We ran r2SCAN with HSE06 band edges on an As-on-Al antisite defect (As_Al) in tetragonal ordered AlAs0.5P0.5 (space group P-4m2) and found that its ε(+/2+) − E_v is 0.66 eV, its E_c − ε(+/2+) is 1.26 eV, its ε(0/+) − E_v is 1.17 eV and its E_c − ε(0/+) is 0.75 eV.

We ran r2SCAN with HSE06 band edges on a Sn dopant on a Ga site (Sn_Ga) in tetragonal FeGa3 (iron trigallide) (space group P42/mnm) (on the 8j site with fractional coordinates 0.34, 0.34, 0.26) and found that its ε(0/+) − E_v is 0.66 eV and its E_c − ε(0/+) is 0.31 eV.

When Si on B's site in HoMoB4 (space group Pbam) (site 4h at 0.21 0.81 0.5) is calculated with hybrid DFT (HSE06) (remark: further charges may be stable; 4f levels left out), the ε(0/+) − E_v is 0.51 eV and the E_c − ε(0/+) is 0.00 eV.

We ran r2SCAN+rVV10 with HSE06 band edges on an Y-on-Rb antisite defect (Y_Rb) in rhombohedral RbYS2 (space group R-3m) (remark: further charges may be stable) and found that its ε(+/2+) − E_v is 2.59 eV and its E_c − ε(+/2+) is 0.67 eV.

When Pr on Ag's site in AgIn5S8 (space group F-43m) is calculated with hybrid DFT (HSE06) (remark: further charges may be stable; 4f levels left out), the ε(+/2+) − E_v is 0.90 eV, the E_c − ε(+/2+) is 0.05 eV, the ε(0/+) − E_v is 0.94 eV and the E_c − ε(0/+) is 0.01 eV.

We ran r2SCAN with HSE06 band edges on interstitial Ga (Ga_i) in orthorhombic CaGa2O4 (calcium gallate) (space group Pna21) and found that its ε(0/+) − E_v is 4.83 eV and its E_c − ε(0/+) is 0.04 eV.

We ran DD-RSH-CAM on Ru in an interstitial position (Ru_i) in C-type scandium oxide (remark: further charges may be stable) and found that its ε(3+/4+) − E_v is 1.07 eV, its E_c − ε(3+/4+) is 6.21 eV, its ε(2+/3+) − E_v is 2.19 eV, its E_c − ε(2+/3+) is 5.10 eV, its ε(+/2+) − E_v is 4.84 eV and its E_c − ε(+/2+) is 2.45 eV.

When Se vacancy in Cu2CdSiSeS3 (space group Cm) is calculated with hybrid DFT (HSE06), the ε(0/2+) − E_v is 0.33 eV, the E_c − ε(0/2+) is 1.76 eV, the ε(-/0) − E_v is 1.92 eV and the E_c − ε(-/0) is 0.17 eV.

We ran DD-RSH-CAM on a Mg dopant on a Sc site (Mg_Sc) in orthorhombic Sc2SeS2 (space group Immm) (remark: further charges may be stable) and found that its ε(-/+) − E_v is 0.29 eV and its E_c − ε(-/+) is 2.17 eV.

We ran hybrid DFT (HSE06) on F on S's site in zinc-blende CdS (space group F-43m) (remark: further charges may be stable) and found that its ε(0/+) − E_v is 2.08 eV and its E_c − ε(0/+) is 0.03 eV. Experimentally, CdS (P63mc) has a defect level below the conduction band of 35.1 meV (for F, donor) and a defect level below the conduction band of 35 meV (for F, donor, S site).

We ran r2SCAN+rVV10 with HSE06 band edges on H in an interstitial position (H_i) in rhombohedral ordered SrSe0.75S0.25 (space group R-3m) and found that its ε(-/+) − E_v is 1.75 eV and its E_c − ε(-/+) is 1.34 eV.

When a W-on-Bi antisite defect (W_Bi) in orthorhombic Bi2W2O9 (space group Pbcn) is calculated with hybrid DFT (HSE06), the ε(2+/3+) − E_v is 2.60 eV and the E_c − ε(2+/3+) is 0.97 eV.

When the Sn–N complex (Sn_In–N_O) in monoclinic InGaZnO4 (IGZO) (space group P2/m) (ordered alloy structure) is calculated with DFT (r2SCAN), the ε(0/+) − E_v is 0.23 eV.

When Se vacancy in GeAsSe (space group C2/m) is calculated with r2SCAN+rVV10 with HSE06 band edges, the ε(-/0) − E_v is 0.98 eV and the E_c − ε(-/0) is 0.10 eV.

We ran r2SCAN+rVV10 with HSE06 band edges on Au vacancy in K5AuP2 (space group P63/mmc) and found that its ε(-/0) − E_v is 0.63 eV and its E_c − ε(-/0) is 0.59 eV.

We ran DFT (r2SCAN) on Ca on Zr's site next to Ca on Zr's site in monoclinic ZrO2 (space group P21/c) (remark: the host may rearrange around Ca_Zr–Ca_Zr(+1); a lower state of Ca_Zr–Ca_Zr(+1) may be missing; the host may rearrange around Ca_Zr–Ca_Zr(0)) and found that its ε(0/+) − E_v is -0.29 eV.